Computed values

- the gas-phase protolysis TiCl4 + HBr → TiBrCl3 + HCl: ωB97M-V//ωB97X-D3(BJ) Eckart transmission coefficient for the highest-energy transition state at 100 °C 1.2, Eckart transmission coefficient for the highest-energy transition state at 200 °C 1.1, Eckart transmission coefficient for the highest-energy transition state at 300 °C 1.1, Eckart transmission coefficient for the highest-energy transition state at 400 °C 1
- gas-phase reaction of AlH(CH3)2 with CH3C(O)OH giving AlH(CH3C(O)O)(CH3) and CH4: ωB97M-V//ωB97X-D3(BJ) Eckart transmission coefficient for the highest-energy transition state at 100 °C 1, Eckart transmission coefficient for the highest-energy transition state at 200 °C 1, Eckart transmission coefficient for the highest-energy transition state at 300 °C 1, Eckart transmission coefficient for the highest-energy transition state at 400 °C 1
- reaction of W(CH3)6 with HCOOH to form W(HCOO)(CH3)5 and CH4 in the gas phase: ωB97M-V//ωB97X-D3(BJ) Eckart transmission coefficient for the highest-energy transition state at 100 °C 2.2, Eckart transmission coefficient for the highest-energy transition state at 200 °C 1.6, Eckart transmission coefficient for the highest-energy transition state at 300 °C 1.4, Eckart transmission coefficient for the highest-energy transition state at 400 °C 1.3
- gas-phase formation of Ir(SiHCl2)Cl2 and HCl from IrCl3 and SiH2Cl2 by silylation: ωB97M-V//ωB97X-D3(BJ) Eckart transmission coefficient for the highest-energy transition state at 100 °C 1, Eckart transmission coefficient for the highest-energy transition state at 200 °C 1, Eckart transmission coefficient for the highest-energy transition state at 300 °C 1, Eckart transmission coefficient for the highest-energy transition state at 400 °C 1
- reaction of RuO(NH2)2F2 with NH3 to form RuO(NH2)3F and HF in the gas phase: ωB97M-V//ωB97X-D3(BJ) (ωB97X-V for some structures) Eckart transmission coefficient for the highest-energy transition state at 100 °C 1.2, Eckart transmission coefficient for the highest-energy transition state at 200 °C 1.1, Eckart transmission coefficient for the highest-energy transition state at 300 °C 1.1, Eckart transmission coefficient for the highest-energy transition state at 400 °C 1.1
- reaction of SiH2Cl2 with HBr to form SiH2BrCl and HCl in the gas phase: ωB97M-V//ωB97X-D3(BJ) Eckart transmission coefficient for the highest-energy transition state at 100 °C 1, Eckart transmission coefficient for the highest-energy transition state at 200 °C 1, Eckart transmission coefficient for the highest-energy transition state at 300 °C 1, Eckart transmission coefficient for the highest-energy transition state at 400 °C 1
- abstraction reaction IrH(PF3)4 + CH3 → Ir(PF3)4 + CH4 in the gas phase: ωB97M-V//ωB97X-D3(BJ) Eckart transmission coefficient for the highest-energy transition state at 100 °C 1, Eckart transmission coefficient for the highest-energy transition state at 200 °C 1, Eckart transmission coefficient for the highest-energy transition state at 300 °C 1, Eckart transmission coefficient for the highest-energy transition state at 400 °C 1
- the gas-phase ligand exchange Ir(acac)(cod) + AlCl3 → Ir(cod)Cl + Al(acac)Cl2, acac: acetylacetonate, cod: 1,5-cyclooctadiene: ωB97M-V//ωB97X-D3(BJ) Eckart transmission coefficient for the highest-energy transition state at 100 °C 1, Eckart transmission coefficient for the highest-energy transition state at 200 °C 1, Eckart transmission coefficient for the highest-energy transition state at 300 °C 1, Eckart transmission coefficient for the highest-energy transition state at 400 °C 1
- gas-phase reaction Mo(cyclo[CH2CHCHCHCHCHCH])(CO)2 + Si(OH)(CH3)(OSiH3)2 → MoH(cyclo[CH2CHCHCHCHCHCH])(OSi(CH3)(OSiH3)2)(CO)2, second reactant: a molecular model of a silanol beside a methyl; surface modeled: a low-k organosilicate: ωB97M-V//ωB97X-D3(BJ) Eckart transmission coefficient for the highest-energy transition state at 100 °C 1, Eckart transmission coefficient for the highest-energy transition state at 200 °C 1, Eckart transmission coefficient for the highest-energy transition state at 300 °C 1, Eckart transmission coefficient for the highest-energy transition state at 400 °C 1
- gas-phase ligand exchange Rh(C2H4)2(acac) + GeH4 → RhH(C2H4)2 + GeH3OC(CH3)(CHC(CH3)(O)), acac: acetylacetonate: ωB97M-V//ωB97X-D3(BJ) Eckart transmission coefficient for the highest-energy transition state at 100 °C 1, Eckart transmission coefficient for the highest-energy transition state at 200 °C 1, Eckart transmission coefficient for the highest-energy transition state at 300 °C 1, Eckart transmission coefficient for the highest-energy transition state at 400 °C 1
- the gas-phase abstraction Mo((CH3)3CN)2Cl2 + SiCl3 → Mo((CH3)3CN)2Cl + SiCl4: ωB97M-V//ωB97X-D3(BJ) Eckart transmission coefficient for the highest-energy transition state at 100 °C 1, Eckart transmission coefficient for the highest-energy transition state at 200 °C 1, Eckart transmission coefficient for the highest-energy transition state at 300 °C 1, Eckart transmission coefficient for the highest-energy transition state at 400 °C 1
- reaction of Ta(NH2)2I3 with NH3 to form Ta(NH2)3I2 and HI in the gas phase: ωB97M-V//ωB97X-D3(BJ) Eckart transmission coefficient for the highest-energy transition state at 100 °C 1, Eckart transmission coefficient for the highest-energy transition state at 200 °C 1, Eckart transmission coefficient for the highest-energy transition state at 300 °C 1, Eckart transmission coefficient for the highest-energy transition state at 400 °C 1